DFT results

(101) NiPTa4 surface (No. 124), film thickness 5.7 Å by HSE06 => DOS within ~0.2 eV of E_F 0.676 states/eV per atom
(110) PdRh3 surface (No. 123), film thickness 7.6 Å by HISS (remark: doubtful) => DOS within ~0.2 eV of E_F 0.878 states/eV per atom
Zr3TiN4 (I4/mmm), (100) surface, 9.0 Å film by r2SCAN => DOS within ~0.2 eV of E_F 0.428 states/eV per atom
AlGeSc (No. 12) by HSE06 => DOS within ~0.2 eV of E_F 0.303 states/eV per atom
(11-20) As2CaLaPd2 surface (No. 164), film thickness 6.4 Å by r2SCAN => DOS within ~0.2 eV of E_F 0.765 states/eV per atom
Mg6PtAg2 (P-3m1), (10-11) surface, 3.7 Å film by WC (remark: doubtful) => DOS within ~0.2 eV of E_F 0.481 states/eV per atom
AgLa2Mg4Pt (No. 38) by PBEsol => DOS within ~0.2 eV of E_F 0.574 states/eV per atom
HfTe2 (R-3m) by HSE06+D3(BJ) => DOS within ~0.2 eV of E_F 0.100 states/eV per atom
As2PdY2 (No. 186) by r2SCAN => DOS within ~0.2 eV of E_F 0.182 states/eV per atom
AgNiPt2 (No. 166) by BEEF-vdW => DOS within ~0.2 eV of E_F 1.111 states/eV per atom, Fermi velocity averaged over the Fermi surface 3.310 10⁵ m/s, spin polarization ratio near the Fermi energy -61.70 %, maximum atom-resolved spin moment 0.814 Bohr magnetons
CrTi2Te4, (110) film, about 7 Å thick (on the ordered crystal's own axes), with S for the outermost Te by PBEsol => DOS within ~0.2 eV of E_F 0.581 states/eV per atom, spin polarization ratio near the Fermi energy 3.98 %, maximum atom-resolved spin moment 3.201 Bohr magnetons
PtPdTeSe3 (Pc), (010) surface, 12.0 Å film by MGGAC => DOS within ~0.2 eV of E_F 0.250 states/eV per atom
N3YZr2 (No. 139) by optB86b-vdW => DOS within ~0.2 eV of E_F 0.274 states/eV per atom
(100) Ge2Pd7Sn surface (No. 139), film thickness 8.0 Å by mBEEF => DOS within ~0.2 eV of E_F 0.432 states/eV per atom
(100) AlNi7 surface (No. 139), film thickness 7.0 Å by HSE06 (remark: doubtful: the cells may be in different spin or electronic states, so their differences needn't come from the stated change) => DOS within ~0.2 eV of E_F 0.247 states/eV per atom, spin polarization ratio near the Fermi energy 2.34 %, maximum atom-resolved spin moment 0.931 Bohr magnetons
BaIrNiZn (R3m) by BEEF-vdW => DOS within ~0.2 eV of E_F 0.563 states/eV per atom, Fermi velocity averaged over the Fermi surface 3.629 10⁵ m/s
CoGe (cobalt monogermanide) (No. 62), (100) facet, film thickness 5.4 Å by PBEsol => DOS within ~0.2 eV of E_F 0.904 states/eV per atom, spin polarization ratio near the Fermi energy -46.76 %, maximum atom-resolved spin moment 1.036 Bohr magnetons
(100) CoTa5 surface (No. 65), film thickness 9.1 Å by r2SCAN => DOS within ~0.2 eV of E_F 0.888 states/eV per atom
AuCu3Pd (No. 15) by TASK => DOS within ~0.2 eV of E_F 0.270 states/eV per atom
(101) AgLa2Ni2 surface (No. 127), film thickness 11.8 Å by HSE06 => DOS within ~0.2 eV of E_F 0.561 states/eV per atom
Cu4Pd4Pt (No. 139) by PBEsol => DOS within ~0.2 eV of E_F 0.818 states/eV per atom, polycrystalline shear modulus in the Voigt-Reuss-Hill approximation 59.56 GPa, Young's modulus (Voigt–Reuss–Hill average) 162.2 GPa, C11 301.1 GPa, C12 121.5 GPa, C13 172.1 GPa
La4InGa2 (R-3m), (10-11) surface, 13.4 Å film by PBEsol => DOS within ~0.2 eV of E_F 0.871 states/eV per atom
AlCo2Ir (No. 123) by r2SCAN+rVV10 => DOS within ~0.2 eV of E_F 1.098 states/eV per atom, Fermi velocity averaged over the Fermi surface 2.763 10⁵ m/s
NbPTa2, (010) film, approximately 14 Å thick, indexed in the ordered unit cell, with Zr on the outermost Nb sites by r2SCAN => DOS within ~0.2 eV of E_F 0.621 states/eV per atom